Computed values

| crystal | space group | theory | result |
|---|---|---|---|
| Fe2Pd9Zn | P4/mmm | r2SCAN meta-GGA | average volume per atom 14.4 Å^3/atom |
| Sr$_2$Rh$_2$Ga | Immm | r2SCAN meta-GGA | electron occupation of the 4d subshell per rhodium atom 8.8; occupied Rh 4d band center relative to the Fermi level -1.87 eV; electron occupation of the 4s subshell per gallium atom 1.4; occupied Ga 4s band center relative to the Fermi level -6.56 eV; electron occupation of the 4p subshell per gallium atom 2.2; occupied Ga 4p band center relative to the Fermi level -2.74 eV |
| Li$_3$PrP$_2$ | P$\bar{3}$m1 | r2SCAN meta-GGA | average partial charge on lithium by Bader partitioning 0.86 e; average partial charge on praseodymium by Bader partitioning 1.72 e; average partial charge on phosphorus by Bader partitioning -2.15 e |
| TiIrAu | C2/m | r2SCAN meta-GGA | average volume per atom 15.8 Å^3/atom |